r2SCAN predicts that the neutral Se vacancy (V_Se) in Gd1 Se2 Tl1 in P63/mmc has a change of the net moment by a vacancy of 0.00 μB.
r2SCAN+rVV10 gives a neutral I vacancy in CaMgBiI in R-3m a change of the net moment by a vacancy of 1 μB.
r2SCAN predicts that the neutral Cu vacancy (V_Cu) in Cu1 Na5 P2 in P63/mmc has a change of the net moment by a vacancy of 0.00 μB.
r2SCAN+rVV10 gives the neutral Cu vacancy (V_Cu) in Cu1 Hf1 K1 Te3 in Cmcm a change of the net moment by a vacancy of 0.00 μB.
r2SCAN predicts that a neutral O vacancy in SrLa3Al4O12 in P4/mmm has a change of the net moment by a vacancy of -2.24 μB.
r2SCAN predicts that the neutral O vacancy (V_O) in Co1 O6 Ru1 Sr2 in P4/mbm has a change of the net moment by a vacancy of -0.23 μB.
r2SCAN gives a neutral Y vacancy in LuY9Co8Al6 in Pm a change of the net moment by a vacancy of 0.09 μB.
r2SCAN predicts that the neutral O vacancy (V_O) in Ag3 Ga4 O8 in R-3m has a change of the net moment by a vacancy of 0.00 μB.
r2SCAN+rVV10 gives the neutral Te vacancy (V_Te) in Mg2 Sb2 Sr7 Te6 in P-3m1 a change of the net moment by a vacancy of 0.00 μB.
r2SCAN predicts that the neutral N vacancy (V_N) in Mg1 Mn1 N5 W3 in P63mc has a change of the net moment by a vacancy of 0.05 μB.
r2SCAN gives the neutral In vacancy (V_In) in ordered In0.5Ga0.5As in Pna21 a change of the net moment by a vacancy of 0.00 μB.
r2SCAN predicts that a neutral O vacancy in Bi4Ni6O19 in I23 has a change of the net moment by a vacancy of 0.00 μB.
r2SCAN+rVV10 gives the neutral Te vacancy (V_Te) in As1 Ca4 La1 Te4 in I4/m a change of the net moment by a vacancy of 0.93 μB.
r2SCAN predicts that the neutral O vacancy (V_O) in As2 Hf1 O8 Sr1 in C2/m has a change of the net moment by a vacancy of 0.00 μB.
r2SCAN+rVV10 predicts that the neutral Se vacancy (V_Se) in Al1 K4 Se3 in C2/m has a change of the net moment by a vacancy of 0.00 μB.
r2SCAN+rVV10 gives a neutral Nb vacancy in NbPdTe5 in Cmcm a change of the net moment by a vacancy of 0.00 μB.